compound & space group & theory & remark & energy of mixing from Rb4HCl3 and Rb4HI3 in the Cmmm structure [meV/atom] \\
\hline
orthorhombic Rb4HICl2 & Cmmm, orthorhombic & MACE-MPA-0 (machine-learned potential) & doubtful: the cell and its end members may not have kept one structure & 8.165 \\
orthorhombic Rb4HI2Cl & Cmmm, orthorhombic & HSE06 & doubtful: it includes the strain energy of another functional's geometry & 35.39 \\